Simulation summary

[r2SCAN+D3(BJ)] TaNb3Se2 (space group P4mm): volume = 18.7 Å³ per atom
[r2SCAN+D3(BJ)-ATM] CsTlO2 (space group R-3m, No. 166): formation energy = -1.10 eV per atom
[PBEsol] SnGe4C (space group I-4m2, No. 119), pressure: 1 GPa: density of states within about 0.2 eV of the Fermi level = 0.249 states/eV per atom
[evGW0@PBEsol] NaAlGeO4 (space group I-4): calculated smallest direct gap = 7.619 eV
[PBEsol] Zr2Co (space group I4/mmm, No. 139), lattice fixed to that of Ti2Co: density of states within about 0.2 eV of the Fermi level = 0.860 states/eV per atom, mean Fermi velocity = 3.760 10⁵ m/s
[PBEsol] TaTi2Ru3 (space group P4/mmm, No. 123): formation energy = -0.61 eV per atom
[r2SCAN] Ti2NbSn (space group Ama2): density = 7.038 g/cm³, mean distance to the nearest neighbour = 2.679 Å, lattice constant a = 5.298 Å, lattice constant b = 7.441 Å, lattice constant c = 7.358 Å, mean distance from the Nb site to its 14 nearest neighbours = 3.049 Å
[r2SCAN-L] Cu3PS4 (space group P-43m, No. 215): density of states within about 0.2 eV of the Fermi level = 0.122 states/eV per atom
[PBEsol+D3(BJ)] Na3Sr2CaAsSb2 (space group Amm2, No. 38): volume = 27.2 Å³ per atom
[HSE06] La3ZnIn2 (space group P4/mmm): volume = 29.7 Å³ per atom
[PBEsol] Ti2PdAg (space group Fm-3m, No. 225), lattice fixed to that of Sc2PdAg: density of states within about 0.2 eV of the Fermi level = 1.559 states/eV per atom, mean Fermi velocity = 2.097 10⁵ m/s, spin polarisation near the Fermi level = 31.63 %, largest spin moment on one atom = 0.623 μB
[MACE-MPA-0 (machine-learned potential)] Ba5In (space group P4/mmm, No. 123), (100)-plane biaxial strain: +2.4%: volume = 56.6 Å³ per atom
[r2SCAN+SOC] Al4Pt2GaGe (space group P-6m2, No. 187): volume = 16.4 Å³ per atom
[N12-SX] ordered CuGa0.5Al0.5S2 (space group I-42m, No. 121): calculated band gap = 2.27 eV
[r2SCAN] CsAuO2 (space group C2/m, No. 12) (remark: doubtful: two programs disagree under PBEsol): electron effective mass = 1.54 electron masses
[PET-OMAD-S (machine-learned potential)] Sr2AuP (space group Fm-3m, No. 225): volume = 25.3 Å³ per atom
[SevenNet-l3i5 (machine-learned potential)] WTiSi3C5 (space group P3m1, No. 156): elastic constant C44 = 34.19 GPa, Poisson's ratio (Hill average) = 0.352, longitudinal speed of sound in a polycrystal = 7.201 km/s, transverse speed of sound in a polycrystal = 3.437 km/s, elastic Debye temperature = 509.7 K
[r2SCAN+SOC] ordered Cs3TeSe0.5S0.5 (space group P3, No. 143): calculated band gap = 1.74 eV
[r2SCAN+rVV10] In2Ga4AlN7 (space group Imm2, No. 44): electron effective mass = 0.16 electron masses
[r2SCAN] Sr2MgSb2 (space group Cmc21, No. 36): hole mass (harmonic mean over directions) = 0.344 m_e
[HSE06] CrAs2 (space group Pnnm, No. 58) (remark: not the ground state; doubtful: the cell isn't fully relaxed): largest spin moment on one atom = 3.117 μB
[PBEsol] Pt2ZnGa2 (space group P-3m1, No. 164): lowest optical phonon at the zone centre (negative if imaginary) = 85.87 cm⁻¹
[SOGGA] In2BiSbTe4 (space group P2/m, No. 10): lowest optical phonon at the zone centre (negative if imaginary) = 30.33 cm⁻¹
[r2SCAN] LaYMo2N6 (space group Pm, No. 6): electron effective mass = 0.92 electron masses